DFT results

Q: What does MACE-MPA-0+D3(BJ) (machine-learned potential) give for SiSSe (Pm)?
A: The energy relative to the Pmm2 order is -5.395 meV/atom.

Q: What does PBEsol give for Ba2HfNbO6 (No. 225) (+1% biaxial strain in the (111) plane)?
A: The volume is 14.0 Å³ per atom.